First-principles data

Formula & System & Theory & Remark & Result \\
\hline
Zn_2 cluster on the clean TiN(100) surface & best structure from the search, no reaction with the substrate & r²SCAN+rVV10 & this method missed its lab check & binding energy per atom against isolated adatoms (positive if bound) 0.21 eV; energy to detach one atom as an isolated adatom 0.43 eV; energy per atom relative to the bulk metal 1.06 eV; binding energy per atom against free atoms (positive if bound) 0.63 eV \\
a 2-atom Sn cluster on bare CoSi2(111), ending in a Si-Co-Si trilayer & lowest form found, unreacted with the surface & RPBE & the same calculation in r2SCAN+rVV10 missed its lab check & binding energy per atom against isolated adatoms (positive if bound) -0.65 eV; energy to detach one atom as an isolated adatom -1.30 eV; binding energy per atom against free atoms (positive if bound) 3.21 eV \\